DFT results

| Formula | Space group | System | Theory | Remark | Formation enthalpy [eV] |
|---|---|---|---|---|---|
| TiN | - | neutral nitrogen interstitial (Nᵢ), 32-atom host supercell, Ti-rich regime | GGA-PBE | - | 8.21 |
| PbSnSi₄Ge₆ | No. 6 | neutral vacant germanium site (VGe) (site 6 of 6), relative to the pure elements, supercell of 24 atoms | SevenNet-l3i5 (machine-learned potential) | - | 1.65 |
| Nb₃Zr₂SiCN₃ | No. 8 | neutral vacant niobium site (VNb) (6-fold site), relative to the pure elements, supercell of 30 atoms | GGA-PBE | doubtful: it includes the strain energy of another functional's geometry | 1.68 |
| HfSi7C8 | Pm | neutral Si-on-C antisite (site 2 of 8), 32-atom cell, from the pure elements | GGA-PBEsol | - | 3.84 |